DFT results

PdPtGeSi in Pm, monoclinic, superlattice period 1 + 1 by rSCAN → DOS near E_F (about ±0.4 eV) 0.247 states/eV per atom
BaNi₂P₂ (barium nickel phosphide) in I4/mmm, tetragonal by revPBE → DOS near E_F (about ±0.4 eV) 0.724 states/eV per atom
TaNbSi₂C₄ in P3m1, trigonal, superlattice period 2 + 2 by WC → DOS near E_F (about ±0.4 eV) 0.374 states/eV per atom
MoWN₂ (molybdenum tungsten nitride) in P3m1, trigonal, superlattice period 2 + 2 by DFT (PBEsol) → DOS near E_F (about ±0.4 eV) 0.386 states/eV per atom
W2VCrN4 in P2/m, 1 + 1 superlattice by DFT (r2SCAN) → DOS near E_F (about ±0.4 eV) 0.517 states/eV per atom
ZrTiN2 in C2/m by r²SCAN+rVV10 → DOS near E_F (about ±0.4 eV) 0.394 states/eV per atom
Pb4C2SiGe in Pm, 2 + 2 superlattice by DFT (PBEsol) → DOS near E_F (about ±0.4 eV) 0.242 states/eV per atom
HfZrCN in Pm, monoclinic, superlattice period 2 + 2 by r²SCAN+rVV10 (remark: doubtful: the k-mesh, or the interpolation on it, may be too coarse) → DOS near E_F (about ±0.4 eV) 0.251 states/eV per atom
Hf-Zr-V-Re compound HfZrV₂Re₂ in Imm2, orthorhombic, superlattice period 1 + 1 by BLYP → DOS near E_F (about ±0.4 eV) 0.703 states/eV per atom
Ti-Fe-Sn compound TiFeSn in F-43m, cubic by DFT-LDA → DOS near E_F (about ±0.4 eV) 1.463 states/eV per atom, spin polarization around the Fermi energy -20.72 %, largest atomic spin magnetic moment 1.127 μ_B
Li-Ag-Au compound Li₂Ag₃Au₃ in P-6m2, hexagonal, superlattice period 1 + 1 by RPBE → DOS near E_F (about ±0.4 eV) 0.263 states/eV per atom
Co₂Ni₂SiGe₃ in Pm, monoclinic, superlattice period 1 + 1 by DFT (r2SCAN) → DOS near E_F (about ±0.4 eV) 0.332 states/eV per atom
Pt-Au compound PtAu in Cmme, orthorhombic, superlattice period 2 + 2 by SCAN (remark: doubtful) → DOS near E_F (about ±0.4 eV) 0.679 states/eV per atom
WVO₄ (tungsten vanadium oxide) in Pnc2, orthorhombic by DFT (PBEsol) → DOS near E_F (about ±0.4 eV) 0.552 states/eV per atom, spin polarization around the Fermi energy -1.43 %, largest atomic spin magnetic moment 1.370 μ_B
HfZrW2N4 in P-3m1, 1 + 1 superlattice by DFT (PBEsol) → DOS near E_F (about ±0.4 eV) 0.314 states/eV per atom
Ni₃SeS in R3, rhombohedral, superlattice period 1 + 1 by DFT (PBE) → DOS near E_F (about ±0.4 eV) 0.479 states/eV per atom